We ran transition-state theory on rev-vdW-DF2//r2SCAN+rVV10 on the reaction N-[C6H12BO2]* + Hf(NMe2)4 → N-Hf(NMe2)3* + [C6H12BO2]NMe2 (Hf(NMe2)4 = tetrakis(dimethylamido)hafnium) at a full inhibitor layer of pinacolborane (bound by HBpin + H* → BC6H12O2* + H2; 1.7 per nm²) on a-Si3N4 slab terminated by NH2 (4.3 nm⁻²) and NH (4.3 nm⁻²) (1.16 nm² cell, gas at 10 Pa) (remark: not checked against measurements; its edge-sharing tetrahedra may be unusually reactive; one patch of a glass that a learned potential made; the slab has a lower form; with estimated vibrations) and found that its log k (base 10, k in s⁻¹) for the surface reaction from the adsorbed state at 250 °C is -14.6.

We ran transition-state theory on optB88-vdW//r2SCAN+rVV10 on the reaction [C2H3O2]* + HfI4 → I* + [C2H3O2]HfI3* at a full inhibitor layer of acetic acid (bound by AcOH → C2H3O2* + ½ H2; 6.7 per nm²) on bare Cu(111) (1.48 nm² cell, gas at 10 Pa) (remark: not checked against measurements; from a constrained structure, not a true saddle; the top may be a constrained point on the way into the layer; with estimated vibrations) and found that its log k (base 10, k in s⁻¹) for the surface reaction from the adsorbed state at 250 °C is 9.7 and its log10 of the reaction probability per impingement at T = 250 °C is -3.7.

When the reaction [C2H3O2]* + MoO2(acac)2 → acac* + [C2H3O2]MoO2(acac)* (MoO2(acac)2 = bis(acetylacetonato)dioxomolybdenum) at a full inhibitor layer of acetic acid (bound by AcOH → C2H3O2* + ½ H2; 7.4 per nm²) on clean (110) facet of W (1.48 nm² cell, gas at 10 Pa) is calculated with transition-state theory on rev-vdW-DF2//r2SCAN+rVV10 (remark: not checked against measurements; a surface atom is drawn up, over an unknown barrier; from a constrained structure, not a true saddle; with estimated vibrations), the log k (base 10, k in s⁻¹) for the surface reaction from the adsorbed state at 250 °C is -58.8.

We ran transition-state theory on optB88-vdW//r2SCAN+rVV10 on the reaction [C6H6N]* + Ru(EtCp)2 → EtCp* + [C6H6N]Ru(EtCp) (Ru(EtCp)2 = bis(ethylcyclopentadienyl)ruthenium) at a full inhibitor layer of aniline (bound by aniline → C6H6N* + ½ H2; 4.3 per nm²) on NiAl (110), bare (0.92 nm² cell, gas at 10 Pa) (remark: not checked against measurements; a structure isn't fully relaxed; a surface atom is drawn up, over an unknown barrier; from a constrained structure, not a true saddle; with estimated vibrations) and found that its log k (base 10, k in s⁻¹) for the surface reaction from the adsorbed state at 250 °C is -34.5.

We ran transition-state theory on HSE06-D3(BJ)//r2SCAN+rVV10 on the reaction HfCl4 → HfCl3* + Cl* at a full inhibitor layer of butylphosphonic acid (bound by BuPO3H2 → PC4H10O3* + H*; 2.8 per nm²) on wurtzite CoO(0001) with 5.7 bridging OH per nm² (a model of cobalt's native oxide) (1.40 nm² cell, gas at 10 Pa) (remark: not checked against measurements; a higher saddle may lie on the way; from a constrained structure, not a true saddle; with estimated vibrations) and found that its log k (base 10, k in s⁻¹) for the surface reaction from the adsorbed state at 250 °C is 7.4.

We ran transition-state theory on HSE06-D3(BJ)//r2SCAN+rVV10 on the reaction [C3H3N2]H* + HfCl4 → [C3H3N2]HfCl3* + HCl at a full inhibitor layer of imidazole (bound by imidazole + OH* → C3H3N2* + H2O; 3.3 per nm²) on a-HfO2 with an OH site density of 6.7 sites/nm² (1.19 nm² cell, gas at 10 Pa) (remark: not checked against measurements; an unconfirmed saddle; one patch of a glass that a learned potential made; with estimated vibrations) and found that its log k (base 10, k in s⁻¹) for the surface reaction from the adsorbed state at 250 °C is -9.0.

We ran transition-state theory on optB88-vdW//r2SCAN+rVV10 on the reaction [C7H8N]* + MoO2Cl2 → Cl* + [C7H8N]MoO2Cl at a full inhibitor layer of p-toluidine (bound by toluidine → C7H8N* + ½ H2; 5.6 per nm²) on TiN (100), bare (1.78 nm² cell, gas at 10 Pa) (remark: not checked against measurements; from a constrained structure, not a true saddle; other bonds change too; the top may be a constrained point on the way into the layer; with estimated vibrations) and found that its log k (base 10, k in s⁻¹) for the surface reaction from the adsorbed state at 400 °C is -28.7.

When the reaction [C2H6N]* + Ru(tmm)(CO)3 → [C2H6N]Ru(tmm)(CO)2* + CO (Ru(tmm)(CO)3 = tricarbonyl(trimethylenemethane)ruthenium) at a full inhibitor layer of (dimethylamino)trimethylsilane (bound by SiMe3(NMe2) → SiC3H9* + C2H6N*; 0.7 per nm²) on dried amorphous SiO2, with strained, exposed Si and 1.4 free OH per nm² (1.45 nm² cell, gas at 10 Pa) is calculated with transition-state theory on ωB97M-V//r2SCAN+rVV10 (remark: not checked against measurements; an unconfirmed saddle; one patch of a glass that a learned potential made; the slab has a lower form; with estimated vibrations), the log k (base 10, k in s⁻¹) for the surface reaction from the adsorbed state at 250 °C is -8.0.